r²SCAN ΔSCF on r²SCAN+rVV10 geometries predicts that a surface Zn atom (bonded to 2 O and 2 F, and to Cl of the adsorbate; 2.6 Å below the adsorbate-free surface's top heavy atom) beside reacted TiCl4 (split into Cl3Ti (on F, O and Zn) and Cl (on Zn)) on fluorinated wurtzite ZnO(10-10), with 11.9 F per nm² (coverage 0.75 per nm²) (remark: its lab check passed, but had no case like this; the surface is metastable, as it has a lower form; other products may be lower) has a ΔE_B(Zn 2p3/2) relative to the substrate line of 0.83 eV, a Zn 2p3/2 core-level shift excluding final-state screening, relative to the same line of the substrate of 0.52 eV and a screening component of the substrate-referenced zinc 2p3/2 binding-energy shift of 0.31 eV.